formula; space group; theory; remark; calculated band gap [eV]
Na2HgSiO4; Pc, no. 7; DD-RSH-CAM with spin-orbit coupling; -; 5.0
Pt2Sn3; P63/mmc, no. 194; r2SCAN; -; 0.0
Ba7Cu8IrSi16O48; P1, no. 1; HSE06; -; 2.3
Zr12Sn2TaMoO32; Fmm2, no. 42; HSE06; -; 2.4
garnet-type Li3Eu3Te2O12; -; HSE06; -; 3.5
MnPd5Cd4; P4/mmm, no. 123; r2SCAN; -; 0.0
NaSiSe2; C2/m; HSE06; -; 3.1
Na8Bi3Nb4SbO24; R3, no. 146; HSE06; -; 3.1
rhenium tetrabromide; C2/m, no. 12; r2SCAN+rVV10; -; 1.1
HfNTe; P4/nmm, no. 129; r2SCAN; -; 0.0
Ga6SbIO14F2; P1, no. 1; G0W0 with spin-orbit coupling; -; 3.2
Cs11La13N2Se18S5; Pm, no. 6; HSE06; -; 2.2
magnesium indium sulfide; Imma, no. 74; an optimally tuned hybrid with spin-orbit coupling; -; 2.5
Sc2O2(SeO3); P21/c, no. 14; HSE06; -; 5.8
TbTa3O9; C2/m; HSE06; 4f levels left out; 3.8
Ga2Ti2Sn2O9; Pbam, no. 55; HSE06; -; 2.2